r²SCAN+rVV10 gives the (10-1) surface of CaAs2P (P-1) a work function φ of 4.71 eV.

DFT-r2SCAN predicts that BaAu$_{2}$Cd$_{5}$(103) surface (Immm) has a work function φ of 3.46 eV.